{"compound": "Ba₂PbBr₃I₃", "space_group": "P6̄2m", "method": "HSE06 hybrid DFT", "remark": "doubtful: the cell and its end members may not have kept one structure", "mixing energy relative to BaBrI and PbBrI in the P6̄2m structure [meV per atom]": 12.05}